Calculated properties

* Sc₄C₃ in #220, interstitial cobalt (Coᵢ): r2SCAN meta-GGA (remark: with the framework broken) binding energy of one added Co atom -3.13 eV
* ThMg₁₅ in #187, interstitial cobalt (Coᵢ): r2SCAN meta-GGA (remark: for that concentration alone, with the framework broken) binding energy of one added Co atom -0.67 eV
* Fe7Ni3 in C2/m, interstitial Co: r2SCAN meta-GGA (remark: with one Fe atom pushed out of its site, with the framework broken) binding energy of one added Co atom -2.58 eV
* Hf₃BN₂ in #71, interstitial cobalt (Coᵢ): r2SCAN meta-GGA binding energy of one added Co atom -4.79 eV, volume that one added Co atom takes up 15.8 Å³, change of the cell's net moment with one Co atom added 0.00 μB
* Zr₃O in #155, interstitial cobalt (Coᵢ): DFT-LDA binding energy of one added Co atom -1.04 eV, volume that one added Co atom takes up 11.0 Å³, change of the cell's net moment with one Co atom added 0.00 μB
* perovskite GdGaO₃, interstitial cobalt (Coᵢ): r2SCAN meta-GGA (remark: with the framework broken) binding energy of one added Co atom -5.02 eV
* In₃GaBi₄ in #215, interstitial cobalt (Coᵢ): r²SCAN+rVV10 (remark: for that concentration alone, with a doubt in its output, with the framework broken) binding energy of one added Co atom -1.70 eV
* SrAl2O4 in P63, interstitial Co: r2SCAN meta-GGA binding energy of one added Co atom -4.14 eV, volume that one added Co atom takes up 2.2 Å³, change of the cell's net moment with one Co atom added 1 μB